Within vdW-DF-cx, ZrZnGa [F-43m] (using the ZrCuGa cell parameters) is found to have a calculated E_gap of 0.00 eV. Within HSE03, Zr3ZnIn2 [P4/mmm] is found to have a calculated E_gap of 0.00 eV.